DFT results

| formula | symmetry | system | method | result |
|---|---|---|---|---|
| CTe2 | Pnma, no. 62 | - | HSE06+D3 | ρ_calc 3.880 g/cm^3; mean nearest-neighbour (NN) spacing 1.898 angstrom; length of lattice vector b 7.524 angstrom; cell parameter along the c axis 6.493 angstrom; avg. 1NN shell distance (Te site) 1.898 angstrom |
| In3AuAg4 | P2/m, no. 10 | - | PBEsol | ρ_calc 10.82 g/cm^3; mean nearest-neighbour (NN) spacing 2.930 angstrom; cell length a 4.197 angstrom; length of lattice vector b 4.200 angstrom; cell parameter along the c axis 8.472 angstrom; ∠(a, c) of the conventional cell 90.11 deg |
| Pd3C | R-3c, no. 167 | - | r2SCAN | ρ_calc 10.41 g/cm^3; mean nearest-neighbour (NN) spacing 2.064 angstrom; cell length a 5.074 angstrom; cell parameter along the c axis 14.21 angstrom; average nearest-neighbor distance at the 2-coordinate Pd site 2.064 angstrom |
| CuSiO3 | R3c, no. 161 | - | PBEsol | ρ_calc 5.501 g/cm^3; mean nearest-neighbour (NN) spacing 1.815 angstrom; cell length a 4.832 angstrom; cell parameter along the c axis 12.51 angstrom; average nearest-neighbor distance at the 3-coordinate Cu site 1.989 angstrom |
| CuCo5MoTa | P4/mmm, no. 123 | - | r2SCAN | ρ_calc 11.29 g/cm^3; mean nearest-neighbour (NN) spacing 2.513 angstrom; cell length a 3.669 angstrom; cell parameter along the c axis 6.938 angstrom; average nearest-neighbor distance at the 12-coordinate Cu site 2.564 angstrom |
| Al3Cu4PtNi2 | P3m1, no. 156 | - | r2SCAN | ρ_calc 7.768 g/cm^3; mean nearest-neighbour (NN) spacing 2.398 angstrom; cell length a 4.024 angstrom; cell parameter along the c axis 9.874 angstrom; avg. 1NN shell distance (Ni site) 2.614 angstrom |
| Y2ZnPtO6 | C2/m | - | HSE06 | ρ_calc 7.476 g/cm^3; mean nearest-neighbour (NN) spacing 2.047 angstrom; cell length a 9.727 angstrom; length of lattice vector b 5.405 angstrom; cell parameter along the c axis 5.415 angstrom; ∠(a, c) of the conventional cell 123.5 deg |
| InPd3 | Pm-3m, no. 221 | biaxially strained by +3.6% in the (110) plane | r2SCAN | ρ_calc 10.79 g/cm^3; mean nearest-neighbour (NN) spacing 2.743 angstrom; shortest Pd–X distance (X in the first shell) 2.743 angstrom; distance from palladium to the furthest atom in its first coordination sphere 2.934 angstrom; out-of-plane strain ε_⊥ for the (110) orientation -3.178 % |
| VCsN2 | Fd-3m, no. 227 | uniaxial [110] strain of +1% | HSE06 | ρ_calc 4.939 g/cm^3; mean nearest-neighbour (NN) spacing 2.199 angstrom; shortest N–X distance (X in the first shell) 1.792 angstrom; distance from nitrogen to the furthest atom in its first coordination sphere 1.798 angstrom; average lateral strain -0.298 % |
| Al7NiNb2Ti2 | Imm2, no. 44 | - | r2SCAN | ρ_calc 4.772 g/cm^3; mean nearest-neighbour (NN) spacing 2.716 angstrom; cell length a 3.889 angstrom; length of lattice vector b 3.932 angstrom; cell parameter along the c axis 24.08 angstrom; average nearest-neighbor distance at the 12-coordinate Ni site 2.725 angstrom |
| La5N4As | Immm, no. 71 | - | r2SCAN | ρ_calc 6.572 g/cm^3; mean nearest-neighbour (NN) spacing 2.589 angstrom; cell length a 3.814 angstrom; length of lattice vector b 5.641 angstrom; cell parameter along the c axis 19.39 angstrom; average nearest-neighbor distance at the 6-coordinate N site 2.716 angstrom |
| AlCo4Nb3 | P4/mmm, no. 123 | - | r2SCAN | ρ_calc 8.477 g/cm^3; mean nearest-neighbour (NN) spacing 2.552 angstrom; cell length a 3.953 angstrom; cell parameter along the c axis 6.787 angstrom; average nearest-neighbor distance at the 8-coordinate Nb site 2.646 angstrom |